formula	space group	theory	result
La3CoBi	Cmmm	r2SCAN+rVV10	number of 6s electrons per bismuth atom in filled states 1.6; centroid of the occupied Bi 6s PDOS (EF = 0) -10.90 eV; number of 6p electrons per bismuth atom in filled states 3.6; centroid of the occupied Bi 6p PDOS (EF = 0) -2.51 eV
Ca3Pd7Al2	R-3m	r²SCAN	number of 4d electrons per palladium atom in filled states 9.5; centroid of the occupied Pd 4d PDOS (EF = 0) -3.13 eV; number of 3p electrons per aluminum atom in filled states 2.2; centroid of the occupied Al 3p PDOS (EF = 0) -3.66 eV